Computed values

| compound | system | theory | remark | result |
|---|---|---|---|---|
| clean AlN(10-10) | reaction CBr4(g) → CBr3* + Br* (dissociative adsorption; CBr3 goes to the Al atom and Br to the N atom) at two bonded surface atoms (bare Al and bare N), 1.23 nm² cell | HSE06-D3(BJ)//r2SCAN+rVV10 | a much lower form of the product may exist; its k-points omit Γ, so the gap may be too wide | calculated gap of the thin slab with its surface states (after the step, with any gaseous product gone) 2.86 eV; highest occupied level of the slab (after the step, with any gaseous product gone, relative to vacuum) -6.02 eV; lowest unoccupied level of the slab (after the step, with any gaseous product gone, relative to vacuum) -3.17 eV |
| SiO2 on Si0.5Ge0.5(001) strained to Si | Si dangling bond (backed by two Si and one Ge, a centre of the Pb family) near the interface, 0.9 Å into the Si0.5Ge0.5 from interface 1, total charge 0, reaction: Si-H + H′2 → Si-H′ + HH′ | r2SCAN+rVV10 | one path at one site in one model; the same calculation in HSE06 missed its lab check | energy of the initial state relative to the neutral passivated site alone and H2 in the gas -0.02 eV; energy of the transition state relative to the neutral passivated site alone and H2 in the gas 2.45 eV |
| Cl at an interstitial site in amorphous InGaZnO4 formed by cooling at 3 K/ps | site average | HSE06 (relaxed in HSE06) | a learned potential made the glass; not checked against measurements; a lower hop is often missed; one hop doesn't show how mobile it is | lowest single-hop barrier (charge -1, Cl moves to another place) 1.15 eV |
| elementary step HCOOH* → HCOO* + H* on Ir(111) precovered with 1.9 cyclopentadienyl groups per nm² | surface cell area 1.61 nm² | harmonic transition-state theory on optB88-vdW//rev-vdW-DF2 | the same calculation in rev-vdW-DF2 missed its lab check on clean surfaces' barriers; the layer has a lower arrangement that the search missed; any barrier to entering the layer is left out | log10 of the reaction probability per collision from the gas (300 °C, if the layer doesn't block it) 0.0 |